compound; case; theory; remark; Ti 2p3/2 core-level shift with respect to the substrate line [eV]
pristine anatase TiO2(101); "surface Ti atom (bonded to 5 O, and to S of the adsorbate; 0.8 Å below the adsorbate-free surface's top heavy atom) beside intact adsorbed thiophene, coverage 0.86 × 10¹⁴ cm⁻²"; HSE06 ΔSCF on r²SCAN+rVV10 geometries; "its lab check passed, but had no case like this; less sure, as electrons probably drifted into a level that the hole pulls down; less sure for a transition metal in a compound"; -0.18